DFT results

crystal & symmetry & system & functional & remark & result \\
\hline
AlB2-type MgB2 & P6/mmm & F substituting for B, 1 in 48 & r2SCAN & doubtful: a label or description may not fit the structure that was computed & mean distance from the doped site to its 3 nearest neighbours 2.025 Å \\
hexagonal NbB2 & - & bromine at the boron position, x_Br = 6.25% & r2SCAN & - & mean distance from the doped site to its 3 nearest neighbours 2.563 Å; change in volume per atom 11.54 % \\
Sr4Zn2AlSi5 & P-6m2 & mercury at the zinc position, site fraction 1/6 & r2SCAN & - & mean distance from the doped site to its 3 nearest neighbours 2.541 Å; change in volume per atom 0.969 % \\
ScAu3O6 & P-1 & phosphorus at the oxygen position (site 2 of 3), x_P = 16.7% & r2SCAN & - & mean distance from the doped site to its 3 nearest neighbours 1.780 Å; change in volume per atom 13.53 % \\
hexagonal perovskite Ba5Nb4O15 & - & lithium at the niobium position (3-fold site), site fraction 1/4 & r2SCAN & doubtful: a label or description may not fit the structure that was computed & mean distance from the doped site to its 3 nearest neighbours 1.900 Å \\
Pd3V2S8 & - & phosphorus at the sulfur position (3-fold site) in a sheet, x_P = 3.12% & PBEsol & doubtful: the cells may differ in a second way, such as a distortion that only some of them made, so their differences needn't come from the stated change & mean distance from the doped site to its 3 nearest neighbours 2.288 Å \\
GaB3N2P2 & Cm & Zn substituting for Ga (3-fold site), 1 in 4 & r2SCAN+D3(BJ) & - & mean distance from the doped site to its 3 nearest neighbours 2.022 Å; change in volume per atom -0.009 % \\
Nb4AlC3 & P63/mmc & cadmium at the niobium position (3-fold site), x_Cd = 4.17% & r2SCAN & doubtful & mean distance from the doped site to its 3 nearest neighbours 2.635 Å \\